Simulation summary

| Crystal | Space group | Case | Method | Remark | Initial-state N 1s binding-energy shift from the perfect crystal (one atom 1.3 Å from the defect's centre) [eV] | Initial-state N 1s binding-energy shift from the perfect crystal (one atom 2.0 Å from the defect's centre) [eV] | Initial-state N 1s binding-energy shift from the perfect crystal (mean over 2 atoms 2.7 Å from the defect's centre) [eV] | Initial-state N 1s binding-energy shift from the perfect crystal (one atom 3.0 Å from the defect's centre) [eV] | Initial-state N 1s binding-energy shift from the perfect crystal (one atom 3.1 Å from the defect's centre) [eV] | Initial-state N 1s binding-energy shift from the perfect crystal (one atom 3.4 Å from the defect's centre) [eV] |
|---|---|---|---|---|---|---|---|---|---|---|
| wurtzite AlN | P63mc | Li on Al's site next to Sc on Al's site, charge -2 | r2SCAN | such values missed their lab check | -2.08 | -1.64 | -1.23 | -2.08 | -2.06 | -0.99 |